First-principles data

baddeleyite-type HfO2, (Mg(Hf) + v(O)) complex, charge 0, on the O site with 3 Hf at 2.04 to 2.14 Å; r²SCAN (remark: such values missed their lab check, which had only other elements; the frozen core may make Hf's shifts 10 to 20% too large); initial-state Hf 4f BE shift vs. pristine bulk (one atom, 2.8 Å from defect center): 0.01 eV; initial-state Hf 4f BE shift vs. pristine bulk (one atom, 3.3 Å from defect center): 0.23 eV; initial-state Hf 4f BE shift vs. pristine bulk (one atom, 3.7 Å from defect center): 0.03 eV; initial-state Hf 4f BE shift vs. pristine bulk (one atom, 4.3 Å from defect center): -0.20 eV; initial-state Hf 4f BE shift vs. pristine bulk (one atom, 5.3 Å from defect center): 0.32 eV